DFT results

Within r2SCAN meta-GGA, YRuAl in Pnma is found to have a formation energy from the elements of -0.59 eV atom⁻¹.